{"compound": "GaAlSb₂", "space_group": "P-4m2, tetragonal", "system": "Rh on the Al site (Rh_Al), an ordered alloy", "method": "HSE06", "distance from the Rh atom to its nearest neighbour, Sb (charge -2) [Å]": 2.56, "displacement of the Rh atom from the lattice site (charge -2) [Å]": 0.17}